DFT results

hybrid DFT (HSE06) predicts that GaMgCr8 (P-1) has a polycrystalline shear wave velocity of 3.765 km s⁻¹ and a Debye temperature from elastic constants of 548.0 K.

HISS gives BiIrTi6 (Pm-3) a lowest zone-center optical phonon frequency (negative if imaginary) of 100.0 cm-1.

DFT (r2SCAN) predicts that SrSi4O9 (C2) has a formation energy of -3.07 eV/atom.

DFT (PBEsol) predicts that GaLa3C (Pm-3m) has a K0 of 60 GPa.

DFT (r2SCAN) gives Zn3MgTe4 (P-43m) a V/N of 29.9 Å^3/atom.

ωB97X predicts that IrNaRb2F6 (Fm-3m) has a calculated lowest direct band-gap energy E_dir of 10.17 eV.

DFT (PBEsol) gives Cd4MgTe5 (I-4m2) a V/N of 34.0 Å^3/atom.

hybrid DFT (HSE06) gives SrRbH2F (P4/mmm) (keeping the RbCaH2F lattice) a mean NN distance of 2.435 angstrom and an average nearest-neighbor distance at the 6-coordinate Sr site of 2.253 angstrom.

DFT (r2SCAN) gives CdCu2SiSe4 (I-42m) a conduction-band effective mass of 0.11 m_e.

DFT (PBEsol) gives La3YS4 (Cmmm) a formation energy of -2.22 eV/atom.

hybrid DFT (HSE06) predicts that BaNaSF (P4/nmm) has a calculated lowest direct band-gap energy E_dir of 4.339 eV.

DFT (PBEsol) gives Cu2CaSr (Amm2) a V/N of 24.9 Å^3/atom.

r²SCAN+SOC predicts that Ta5Rh (Cmmm) has a N(E) within ~0.2 eV of EF of 0.712 states/eV per atom.

hybrid DFT (HSE06) gives AlScN2 (Pmc21) (+0.75% [010] uniaxial strain) a calculated bandgap of 2.77 eV.

DFT (r2SCAN) gives WF5 (C2/c) a N(E) within ~0.4 eV of EF of 0.548 states/eV per atom.

hybrid DFT (HSE06) predicts that FeN4 (P-1) has a maximum site-projected spin moment of 0.001 μ_B.

DFT (PBEsol) predicts that Ag2HgSnS3Se (Cm) (-2% uniaxial strain along [010]) has a lowest zone-center optical phonon frequency (negative if imaginary) of 24.14 cm-1.

HLE17 gives InAl3O4Cl4 (Fmm2) a conduction-band effective mass of 0.62 m_e.

MEAM (force field) predicts that L12 Ni3Pt ((110)-plane biaxial strain: +2%) has a lowest zone-center optical phonon frequency (negative if imaginary) of 149.9 cm-1.

DFT (PBEsol) predicts that AuV5 (Cmmm) has a N(E) within ~0.2 eV of EF of 0.947 states/eV per atom, a Hill-averaged shear modulus GH of 76.43 GPa, a Young's modulus E in the Hill approximation of 203.7 GPa, a polarization-averaged intraband plasma energy of 3.883 eV, a ρ × λ (directional average) of 10.67 10⁻¹⁶ Ω m² and a ν_VRH of 0.333.

r²SCAN+D3(BJ)-ATM gives CaCsSbCl6 (P312) a lowest zone-center optical phonon frequency (negative if imaginary) of 24.45 cm-1, a mean clamped-ion dielectric constant of 2.758, an isotropically averaged refractive index n(λ → ∞) of 1.661 and a refractive index difference ne − no of -0.101.

DFT (r2SCAN) gives GaAlN2 (P4/mmm) (superlattice period 3 + 3) a theoretical density of 5.858 g/cm^3, a mean NN distance of 2.025 angstrom, a lattice parameter a of 2.920 angstrom, a cell length c of 12.44 angstrom, a mean interatomic distance between aluminum and its 6 nearest neighbouring atoms of 2.047 angstrom and a mean interatomic distance between gallium and its 6 nearest neighbouring atoms of 2.088 angstrom.

PET-OMAD-S (machine-learned potential) predicts that SrAgRhH6 (F-43m) has a V/N of 10.1 Å^3/atom.

PET-MAD-S 1.6 (machine-learned potential) gives K2GeBr4 (C2/m) ((001)-plane biaxial strain: -0.5%) a V/N of 31.6 Å^3/atom.

DFT (PBEsol) gives LuY3Ba4O10 (Cm) a mean clamped-ion dielectric constant of 4.080 and an isotropically averaged refractive index n(λ → ∞) of 2.020.

DFT (PBEsol) predicts that PdAgO2 (P63/mmc) has a formation energy of -0.29 eV/atom.

BLYP predicts that hexagonal NbB2 has a V/N of 9.6 Å^3/atom.

MACE-MPA-0 (machine-learned potential) gives AlPdRh2 (P4/mmm) (keeping the Rh2CuAl lattice) (remark: without LO-TO splitting) a top zone-centre optical mode of 313 cm-1.

hybrid DFT (HSE06) gives YSbO4 (I41/amd) a calculated lowest direct band-gap energy E_dir of 4.411 eV.

SevenNet-l3i5+D3(BJ) (machine-learned potential) predicts that Cs2TeSOF4 (Cm) has a lowest zone-center optical phonon frequency (negative if imaginary) of 28.06 cm-1.

DFT (PBEsol) gives CoBa2Ge (Cm) a N(E) within ~0.4 eV of EF of 1.098 states/eV per atom, an electron spin polarization in an energy window around EF of -6.81 % and a highest Gamma-point phonon wavenumber of the calculated cell of 217.8 cm-1.

DFT (PBEsol) predicts that AlZn3 (Pm-3m) (remark: without LO-TO splitting) has a top zone-centre optical mode of 242 cm-1.